First-principles data

We ran DFT (PBE) on BiO6Sr2Ta (space group No. 25) (remark: doubtful) and found that its CBM effective mass is 2.15 m₀. We ran mBJ on As4Mg3Y2 (space group No. 215) ((001) plane strained biaxially by +1.5%) and found that its CBM effective mass is 0.50 m₀. When ordered Bi2Se0.5S2.5 (space group No. 11) is calculated with DFT (PBEsol), the CBM effective mass is 0.42 m₀. When a 2D form of ordered GaSe0.5S0.5 (biaxial strain ε∥ = +2%) is calculated with DFT (r2SCAN), the CBM effective mass is 0.20 m₀. We ran DFT (PBEsol) on BaCaO6Ti2 (space group No. 44) ((100) plane strained biaxially by +1%) and found that its CBM effective mass is 0.88 m₀. We ran PBE+D3(BJ) on ordered InSe0.75S0.25 (space group No. 160) (pressurized to 1 GPa) (remark: doubtful: the gap is so narrow that the bands may be inverted) and found that its CBM effective mass is 0.06 m₀. When ordered W0.75Mo0.25S2 (space group No. 44) is calculated with GFN1-xTB (tight binding) (remark: doubtful), the CBM effective mass is 0.88 m₀. We ran PBEsol+D3(BJ) on lithium indate (space group No. 141) (pressurized to 20 GPa) and found that its CBM effective mass is 0.34 m₀. We ran GLLB-SC on titanium(IV) oxide (space group No. 137) (lattice fixed to that of HfO2) and found that its CBM effective mass is 1.00 m₀. In experiments on unstrained TiO2 (anatase, I41/amd), the electron mass is 1 m_e (smallest effective mass, slightly oxygen-deficient). We ran DFT (PBE) on AlB2N3 (space group No. 36) ((010) plane strained biaxially by +0.8%) and found that its CBM effective mass is 0.90 m₀. We ran DFT (r2SCAN) on Al3AsP2 (space group No. 156) and found that its CBM effective mass is 0.33 m₀. We ran DFT (r2SCAN) on Hf2S7SeSn2 (space group No. 8) and found that its CBM effective mass is 0.27 m₀.